| Crystal | System | Theory | Remark | Short lattice constant of the pseudocubic cell [Å] | Median of the three pseudocubic lattice parameters [Å] | Longest pseudocubic lattice parameter [Å] |
|---|---|---|---|---|---|---|
| ZrO2 (polar orthorhombic Pca2₁) doped with Ca on 3.12% of the cation sublattice and charge-balanced by vacancies on 1.56% of O sites | clamped to the polar phase's (001) plane at -1% biaxial strain, in its own lowest orientation, one quasi-random Zr31CaO63 cell | r2SCAN+rVV10 | not checked against measurements | 5.014 | 5.137 | 5.220 |
| antipolar orthorhombic (Pbca) ZrO2 with In on 12.5% of the cation sites and Ta on 12.5% of the cation sites | stress-free, one quasi-random Zr24In4Ta4O64 cell | r2SCAN meta-GGA | not checked against measurements | 5.030 | 5.090 | 5.252 |
| monoclinic HfO2, space group P21/c, doped with aluminum (6.25% of cation sites) and containing 1.56% compensating oxygen vacancies | clamped to the polar phase's (001) plane at -1% biaxial strain, in its own lowest orientation, one quasi-random Hf30Al2O63 cell | r2SCAN+rVV10 | not checked against measurements | 4.948 | 5.171 | 5.280 |
| titanium-doped Hf0.5Zr0.5O2 in the polar Pca2_1 phase, Ti on 6.25% of cation sites | clamped to the polar phase's (001) plane at +1% biaxial strain, in its own lowest orientation, one quasi-random Hf15Zr15Ti2O64 cell | DFT (PBEsol) | not checked against measurements | 4.992 | 5.064 | 5.286 |
| monoclinic HfO2, space group P21/c, doped with indium (6.25% of cation sites) and containing 1.56% compensating oxygen vacancies | clamped to the polar phase's (111) plane at -2% biaxial strain, in its own lowest orientation, one quasi-random Hf30In2O63 cell | r2SCAN+rVV10 | not checked against measurements; the monoclinic phase is strongly distorted | 5.028 | 5.143 | 5.337 |
| m-phase Hf0.5Zr0.5O2 with P21/c symmetry | clamped to the polar phase's (101) plane at +3% biaxial strain, in its own lowest orientation, one quasi-random Hf16Zr16O64 cell | DFT (PBEsol) | not checked against measurements | 5.000 | 5.129 | 5.185 |
| antipolar orthorhombic (Pbca) ZrO2 | clamped to the polar phase's (111) plane at 0% biaxial strain, in its own lowest orientation | DFT (PBEsol) | not checked against measurements | 5.032 | 5.072 | 5.252 |
| monoclinic Hf0.5Zr0.5O2, space group P21/c, doped with zinc (6.25% of cation sites) and containing 3.12% compensating oxygen vacancies | stress-free, one quasi-random Hf15Zr15Zn2O62 cell | HSE06 hybrid DFT | not checked against measurements | 5.146 | 5.171 | 5.309 |